Task: estimate the MACE-MPA-0 (machine-learned potential) result for Ti₂AlN MAX phase.
Answer: volume per atom 13 Å³/atom

Task: estimate the r2SCAN+D3(BJ) result for Al₂SbBi in P-4m2, No. 115 (remark: doubtful: it includes the strain energy of another functional's geometry).
Answer: E_form -0.1 eV/atom

Q: What does MACE-MPA-0 (machine-learned potential) give for CoNi₃Si₈ in C2/m, No. 12?
A: The volume per atom is 13 Å³/atom.

Task: estimate the RPBE result for a 2D slab of PtSSe (bilayer, 180° twist, S on top of Pt) (remark: doubtful).
Answer: valence band maximum below the vacuum level 4.7 eV

Task: estimate the DFT (LDA) result for CuAgAl2Se4 in I-4 (1 + 1 superlattice).
Answer: hole effective mass (harmonic mean over directions) 0.331 m_e

Q: What does SevenNet-l3i5 (machine-learned potential) give for Ti₂CoRuPt₂Cu₂ in Pmmm, No. 47 (2/2 SL)?
A: The volume per atom is 14 Å³/atom.

Q: What does WC give for a 2D slab of MoS₂?
A: The valence band maximum below the vacuum level is 6.0 eV.

Q: What does DFT-r2SCAN give for InGaAl₂P₄ in P-4m2, No. 115 (1/1 SL) (remark: doubtful)?
A: The CBM effective mass is 0.32 m_e.